| Crystal | System | Functional | Remark | Result |
|---|---|---|---|---|
| Q³ α-cristobalite SiO$_2$(101) surface (4.9 SiOH nm⁻²) | band of the O-H stretch of hydrogen-bonded OH bonded to Hf and Si (one mode per cell) at the reacting site before the step O-HfI3* + H → O-HfI2* + HI (earlier: HfI4 binds at O-H and loses I as HI), computational cell 1.6 nm² in area | PBEsol | not checked against measurements; rough, from few k-points | sum of the two in-plane components of the infrared intensity per cell 900 km/mol |
| bare tungsten (110) substrate | band of the bend of CH bonded to two C and two W (mixed with the bend of CH bonded to two C and three W; the 4th highest in wavenumber of 5 such; one mode per cell) at the reacting site after the step RuCp2 → Ru(C5H5)* + C5H5*, computational cell 1.1 nm² in area | r2SCAN+rVV10 | not checked against measurements; the product may have lower forms | absolute IR intensity A per cell (E-field perpendicular to the surface) 3.6 km/mol |
| Si(100)-(2×1)-H phase with all dimers doubly occupied as H–Si–Si–H | band of the bend of CH bonded to two C (mixed with the C-C stretch of CH bonded to two C; the 2nd highest in wavenumber of 9 such; one mode per cell) at the reacting site after the step Si-H* + SiPh(OMe)3 → Si-SiPh(OMe)2* + MeOH, computational cell 1.2 nm² in area | rev-vdW-DF2 | not checked against measurements; the product may have lower forms | absolute IR intensity A per cell (E-field perpendicular to the surface) 0.5 km/mol |
| β-Si$_3$N$_4$(0001) (NH$_2$: 6.0 nm⁻², NH: 6.0 nm⁻²) | band of the scissor of NH2 bonded to Si (4 modes per cell) at the reacting site before the step Ru(chd)(CO)3 → Ru(chd)(CO)2* + CO (chd = 1,3-cyclohexadiene), computational cell 1.5 nm² in area | PBEsol | not checked against measurements; rough, from few k-points | sum of the two in-plane components of the infrared intensity per cell 35 km/mol |
| bare cobalt (0001) substrate | band of the rock of CH3 bonded to C (mixed with the C-C stretch of CH3 bonded to C; one mode per cell) at the reacting site after the step EtSH → SEt* + H* (EtSH dissociates at a bond to H), computational cell 0.8 nm² in area | PBEsol | not checked against measurements; the product may have lower forms | absolute IR intensity A per cell (E-field perpendicular to the surface) 6.1 km/mol |
| La$_2$O$_3$(0001) (hexagonal, hydroxylated, 10.0 OH/nm²) | band of the antisymmetric La-O stretch of OH bonded to three La (mixed with the bend of OH bonded to three La; 4 modes per cell), computational cell 1.2 nm² in area | rev-vdW-DF2 | not checked against measurements; one of several forms of this termination; less sure, as it couples to atoms that were held | absolute IR intensity A per cell (E-field perpendicular to the surface) 13 km/mol |
| H-terminated Si$_{0.5}$Ge$_{0.5}$(100)-(2×1) (one H per dimer atom) | band of the rock of CH3 bonded to C (mixed with the rock of CH2 bonded to C and N; one mode per cell) at the reacting site after the step Si-H* + Hf(NEtMe)4 → Si-Hf(NEtMe)3* + HNEtMe, computational cell 1.2 nm² in area | PBEsol | not checked against measurements; one random arrangement of the alloy; the product may have lower forms | absolute IR intensity A per cell (E-field perpendicular to the surface) 0.7 km/mol |
| H/Ge(001)-(2×1) (fully covered apart from the reacting sites) | band of the scissor of BH2 bonded to two Ge (one mode per cell) at the reacting site after the step B2H6(g) → BH3* + BH3(g) (at the two atoms of one dimer (bare Ge and bare Ge)), computational cell 2.6 nm² in area | rev-vdW-DF2 | not checked against measurements; the product may have lower forms | absolute IR intensity A per cell (E-field perpendicular to the surface) 27 km/mol |
| a-InGaZnO$_4$ with 6.9 surface OH sites per nm² | band of the Si-H stretch of SiH2 bonded to N and O (the higher in wavenumber of 2 such; one mode per cell) at the reacting site before the step O-SiH2(NHtBu)* + H2O → O-SiH2(OH)* + tBuNH2 (earlier: SiH2(NHtBu)2 binds at O-H and loses NHtBu as tBuNH2), computational cell 1.2 nm² in area | r2SCAN+rVV10 | not checked against measurements; one small patch, and a learned potential made the glass | absolute IR intensity A per cell (E-field perpendicular to the surface) 31 km/mol |
| hydroxylated monoclinic HfO2(-111), with 2.3 terminal OH and 2.3 bridging OH per nm² | band of the torsion of OH bonded to Hf (mixed with the motion of the slab's own bonds; one mode per cell) at the reacting site before the step O-H* + SiH3(NSi2H6) → O-SiH3* + disilazane, 1.3 nm² cell | PBEsol | not checked against measurements; less sure, as it couples to atoms that were held | absolute IR intensity A per cell (E-field perpendicular to the surface) 29 km/mol |
| hydroxylated α-Al$_2$O$_3$(0001) (15.3 bridging OH/nm²) | band of the O-H stretch of OH bonded to two Al (the lower in wavenumber of 2 such; 2 modes per cell) at the reacting site before the step O-H* + HfBr4 → O-HfBr3* + HBr, computational cell 1.4 nm² in area | r2SCAN+rVV10 | not checked against measurements | absolute IR intensity A per cell (E-field perpendicular to the surface) 16 km/mol |
| bare Ir(111) | band of the twist of CH2 bonded to C and Ir (mixed with the wag of CH2 bonded to C and Ir; wag of CH2 bonded to two C; one mode per cell) at the reacting site after the step Ru(EtCp)2 → C14H17Ru* + H* (Ru(EtCp)2 dissociates at a C-H bond of an ethyl's CH3), 1.0 nm² cell | PBEsol | not checked against measurements; the product may have lower forms | absolute IR intensity A per cell (E-field perpendicular to the surface) 0.6 km/mol |
| bare Ru(0001) | band of the Si-F stretch of F bonded to Si (mixed with the Si-F stretch of F bonded to Ru and Si; the lower in wavenumber of 2 such; one mode per cell) at the reacting site before the step F* + SiF3* → SiF4 (earlier: SiF4 dissociates at its bond to F), 1.0 nm² cell | rev-vdW-DF2 | not checked against measurements | absolute IR intensity A per cell (E-field perpendicular to the surface) 11 km/mol |